Simulation summary

Calculations on a neutral Te vacancy (site 1 of 3) in BeHg6Te7 (space group R3) (28-atom cell, from the pure elements) with GGA-PBEsol yield a formation energy E_f of 1.33 eV.
With GGA-PBEsol, we obtain for Fr5Br2I3 (space group C2/m) a volume of 54.8 Å³ per atom.
Calculations on InAlSe2 (space group P-1) with HSE12s yield a hole eff. mass (directional harmonic avg.) of 0.307 m_e.
With GGA-PBEsol, we obtain for CaNi3 (space group R-3m) an E_form of -0.15 eV atom⁻¹.
Calculations on neutral Vac_{Cu} (site 1 of 5) in Ti6Cu5Al (space group P4mm) (48 atoms/cell) with r²SCAN (remark: doubtful: the result may have an error that comes from the set-up or the analysis) yield an average displacement of first-nearest-neighbor atoms away from the defect site of -0.052 Å.
With r2SCAN+rVV10, we obtain for BaPd6Sb4 (space group P-6m2) a density of states within about 0.4 eV of the Fermi energy of 0.454 states/eV per atom.
With GGA-PBEsol, we obtain for Mo_{Ta} in K2TaRuO6 (space group Fm-3m) (site fraction 1/4) (remark: not the ground state; doubtful) a density of states within about 0.4 eV of the Fermi energy of 0.379 states/eV per atom, a spin polarization ratio near the Fermi energy of 8.33 %, a net μ_spin per cell of 6.138 μ_B and a maximum site-projected spin moment of 1.016 μ_B.
Calculations on Ge_{Ga} (next to 1 In and 3 S) in a sheet of In2Ga2S3Se (x_Ge = 25%) with GGA-PBEsol (remark: doubtful) yield a workfunction of 4.58 eV.
Calculations on S_{O} (site 3 of 4) in MgSnGe2O7 (space group C2) (x_S = 14.3%) with HSE06 yield a unit cell dimension a of 7.315 Å, a b lattice parameter of 8.399 Å, a c lattice constant of 4.929 Å, a ⟨d⟩ from the doped site to its 2 NNs of 2.200 Å and a ΔV_atom/V_atom of 8.502 %.
With HSE06, we obtain for a neutral H interstitial in Au2AgCuIn2 (space group P-4m2) (24-atom cell, from the pure elements) (remark: doubtful: it includes the strain energy of another functional's geometry) a formation energy E_f of 0.88 eV.
With r²SCAN, we obtain for the (101) V4MoMn5 surface (space group P4/mmm) (11.2-Å-thick slab) a nearest-neighbor distance averaged over all atoms of 2.378 Å, a separation of the film's two opposite outermost atomic planes of 10.37 Å and a minimum distance between any two atoms of 2.214 Å.
With HSE06, we obtain for a neutral Sc-on-Y antisite in Y2Sc3InN6 (space group P2/m) (24-atom cell) a calculated largest eigenvalue gap in the neighborhood of the Fermi level of 1.609 eV and a calculated energy separation between the highest filled and lowest empty states of 1.609 eV.
Calculations on the (001) Ca3Au4Ge2 surface (space group C2/m) (15.9-Å-thick slab) with HSE06 yield a density of states within about 0.2 eV of the Fermi energy of 0.359 states/eV per atom.
With LDA, we obtain for S_{Te} in a sheet of Zr3Se4Te2 (x_S = 10%) a valence band maximum below the vacuum level of 5.35 eV.
With WC, we obtain for a (001) surface slab of TaPt2 (ca. 10 Å thick, outermost platinum exchanged for nickel) a density of states within about 0.2 eV of the Fermi energy of 0.702 states/eV per atom.
Calculations on the (11-20) RbZnP surface (space group P-6m2) (6.1-Å-thick slab) with r2SCAN+D3(BJ) yield an electron affinity (EA) of 2.29 eV.